1. Co2Sc3Zr2, (001) thin film, about 15 Å thick (on the ordered crystal's own axes), with Y for the outermost Sc: DFT (r2SCAN) vacuum work function 2.67 eV
2. Mo5W4Zr (space group P4/mmm), (101) slab, 9.3 Å film: HISS vacuum work function 3.87 eV
3. Bi2InSe4 (space group R-3m), nanosheet, 2 layers: HSE06+D3(BJ) vacuum work function 4.86 eV
4. Mg2Sr3Zn7 (space group C2/m), (100) slab, 14.0 Å film: SG4 vacuum work function 2.95 eV